A Zn atom (bonded to 4 O; 2.87 Å from the defect) at interstitial H (charge -1; as H on metal; nearest metals Zn at 1.6 Å, Zn at 1.9 Å, In at 2.7 Å, Zn at 2.9 Å and Zn at 2.9 Å) in In-Zn-O in the amorphous phase (In:Zn at. ratio 1:3) was studied in r²SCAN (remark: such values missed their lab check; a learned potential made the glass; usually not the lowest form at this charge; includes a lasting rearrangement of the glass), where its ⁶⁷Zn quadrupole coupling C_Q (eQV_zz/h) equals 18.9 MHz and its quadrupolar asymmetry equals 0.28. amorphous In-Ga-Mg oxide (In:Ga:Mg = 1:1:1) was studied in HSE06 (remark: a learned potential made the glass; not checked against measurements), where its CBM projected onto In, as a share of the total equals 25 %, its CBM projected onto Ga, as a share of the total equals 12 %, its CBM projected onto Mg, as a share of the total equals 9 % and its CBM projected onto O, as a share of the total equals 54 %. An H atom (of a hydroxyl; nearest O at 0.976 and 2.44 Å; its O has Ga at 2.06 Å (which has 5 O), Zn at 2.07 Å (4 O), In at 2.36 Å (5 O); H at 1.70 Å) at an O vacancy holding two H (charge +2; as one H on metal and a hydroxyl; the missing O was bonded to 1 In, 1 Ga and 1 Zn; nearest metals Ga at 2.1 Å, Zn at 2.5 Å, In at 2.7 Å, Zn at 3.3 Å and Ga at 3.5 Å) in amorphous In-Ga-Zn oxide (In:Ga:Zn = 1:3:6) was studied in LAK on r2SCAN geometries (remark: such values missed their lab check, which had only other elements; a learned potential made the glass), where its ²H quadrupole coupling constant C_Q equals 0.266 MHz and its quadrupolar asymmetry equals 0.05. Within HSE06 (partly with r2SCAN force constants) + T-matrix and Boltzmann transport, an Al substitutional on Ga in α-gallium oxide (No. 167) (N$_{defect}$ = 1E+20 cm-3, zero defect charge) (remark: the same calculation in r2SCAN missed its lab check) is found to have a mean phonon-defect scattering rate τ⁻¹ at 1.5 THz from the force-constant perturbation V$_K$ alone of 0.028 ns⁻¹, a mean phonon-defect scattering rate τ⁻¹ at 2 THz from the force-constant perturbation V$_K$ alone of 0.13 ns⁻¹, a mean phonon-defect scattering rate τ⁻¹ at 3 THz from the force-constant perturbation V$_K$ alone of 1.5 ns⁻¹, a mean phonon-defect scattering rate τ⁻¹ at 4 THz from the force-constant perturbation V$_K$ alone of 7.4 ns⁻¹, a mean phonon-defect scattering rate τ⁻¹ at 6 THz from the force-constant perturbation V$_K$ alone of 5.3 ns⁻¹ and a mean phonon-defect scattering rate τ⁻¹ at 8 THz from the force-constant perturbation V$_K$ alone of 7.3 ns⁻¹. ZrCu$_2$Zn (No. 225) (crystal structure from r2SCAN) was studied in r2SCAN with spin–orbit coupling + Boltzmann transport with a constant mean free path (remark: the same calculation in r2SCAN missed its lab check), where its initial slope dρ_H/dB of the ordinary Hall resistivity at 295 K (negative if electron-like) equals 3.45 ×10⁻¹⁰ m³/C. an antiparallel HfS$_2$ bilayer at the midpoint of the sliding path from AbC AcB to AbC BaC (P$_⊥$ = 2 GPa, sites bottom → top, anions uppercase) was studied in optB86b-vdW (remark: not checked against measurements; sensitive to the choice of valence shells), where its relative stacking energy (enthalpy) with AbC AcB set to zero equals 22.44 meV per unit cell and its van der Waals gap (distance between facing atomic planes) equals 2.879 Å. the reaction Rh(acac)(CO)2* + O* → Rh(CH3C(O)CHC(CH2)O)(CO)2* + OH* on Rh(111) (acac: acetylacetonate) was studied in rev-vdW-DF2 (remark: this method puts whole depositions too far uphill), where its energy of reaction with all species adsorbed separately equals -0.15 eV. An O atom (bonded to 2 In and 2 Ga; 3.26 Å from the defect) at interstitial H (charge +1; as a hydroxyl; nearest metals Zn at 2.4 Å, Zn at 2.4 Å, Zn at 2.4 Å, Ga at 2.4 Å and In at 2.7 Å) in a-InGaZnO$_4$ at a low density of 5.53 g/cm³ was studied in HSE06 on r2SCAN geometries (remark: such values missed their lab check; a learned potential made the glass), where its C_Q(¹⁷O) equals 3.36 MHz. Within ωB97X-D3(BJ), the TS of the protolysis Nb(CH$_3$)$_3$Cl$_2$(g) + HCl(g) → Nb(CH$_3$)$_2$Cl$_3$(g) + CH$_4$(g) (singlet pathway) is found to have a distance between the H and C atoms of the bond being made of 1.47 Å and a Mayer's bond order for the nascent hydrogen-carbon bond of 0.26. Within ωB97M-V/SMD//B3LYP-D4, the cleavage of the Si–O bond in Si(OH)F$_2$-OH by aqueous H$_3$PO$_4$ (3 added explicit waters, c(etchant) = 1 mol/L, along the associative path) (remark: this method missed its lab check) is found to have a free energy of the product complex with respect to the isolated reactants at 25 °C of 18.3 kJ/mol. Fe/1T-TiS$_2$ monolayer with one upper-face S monovacancy (one Fe atom, no substrate) (at its adsorption site for approach from above) was studied in r2SCAN+rVV10, where its q$_{Bader}$(Fe) equals 0.60 e, its Hirshfeld spin moment of Fe equals 2.77 μB, its net spin moment equals 0.03 μB, its r$_{min}$(Fe–S) equals 2.18 Å and its r$_{min}$(Fe–Ti) equals 2.58 Å. Within rev-vdW-DF2//r2SCAN+rVV10, the reaction Hf(NEtMe)4 → HfC12H32N4(H)* (in which the surface's O-H bond parts, with what it took from the surface in brackets; Hf(NEtMe)4 = tetrakis(ethylmethylamido)hafnium) at a full inhibitor layer of bis(dimethylamino)dimethylsilane (bound by SiMe2(NMe2)2 + H* → SiC4H12N* + C2H7N; 1.7 per nm²), less one molecule per cell, on a-HfO$_2$ with a surface OH coverage of 6.7 per nm² (supercell area of 1.19 nm²) (remark: not checked against measurements; crowded by its periodic images; one patch of a glass that a learned potential made) is found to have an activation barrier from the adsorbed state of 0.07 eV. An O atom (neighbours Ga at 1.95 Å (which has 5 O), In at 2.03 Å (3 O), In at 2.17 Å (5 O); 2.75 Å from the defect) at an O vacancy (charge +1; the missing O was bonded to 1 In and 2 Ga; nearest metals In at 1.5 Å, Ga at 1.8 Å, Ga at 3.5 Å, Ga at 3.5 Å and In at 3.5 Å) in amorphous In-Ga oxide (In:Ga = 1:1) was studied in HSE06 on r2SCAN geometries (remark: a learned potential made the glass; this form is never the stable one in HSE06), where its s-orbital spin population in the atom's PAW sphere equals 0.004 electrons and its spin-up minus spin-down p occupancy of the atom's PAW sphere equals 0.051 electrons. The Ar interstitial in monoclinic zirconia (No. 14) was studied in r2SCAN with HSE06 band edges (remark: the carriers may be the host's own; a lower state may be missing; the host's gap may be too narrow; the carriers probably lie mostly on the host's atoms), where its charge-state transition level (2+/0) referenced to the VBM equals 1.63 eV, its charge-state transition level (2+/0) under the CBM equals 3.58 eV, its charge-state transition level (0/−) referenced to the VBM equals 4.80 eV and its charge-state transition level (0/−) under the CBM equals 0.40 eV. Within r2SCAN-D4/SMD//B3LYP-D4, the solution-phase reaction HBr + Ga(OH)$_2$(NHGa(OH)$_2$(H$_2$O))(H$_2$O) → Ga(OH)$_2$(NH$_2$)(H$_2$O) + GaBr(OH)$_2$(H$_2$O) (H2O solvent) (1 molar in pure water, molecules treated as undissociated, explicit solvent omitted) (remark: checked against only a few measurements) is found to have a Gibbs free energy change for the reaction at 25 °C of -80.4 kJ/mol. The reaction O-H* + MoO2Cl2 → O-MoO2Cl* + HCl at a full inhibitor layer of acetic acid (bound by AcOH + OH* → C2H3O2* + H2O; 3.4 per nm²) on amorphous SiO2 with 4.1 OH per nm² (1.45 nm² cell, gas at 10 Pa) was studied in transition-state theory on ωB97M-V//r2SCAN+rVV10 (remark: not checked against measurements; one patch of a glass that a learned potential made; the slab has a lower form; with estimated vibrations), where its log₁₀ of the net reaction rate per surface site (s⁻¹) at 250 °C, side reactions ignored equals -6.4, its log₁₀ of the net reaction rate per surface site (s⁻¹) at 400 °C, side reactions ignored equals -5.1 and its log₁₀ of the net reaction rate per surface site (s⁻¹) at 550 °C, side reactions ignored equals -4.3.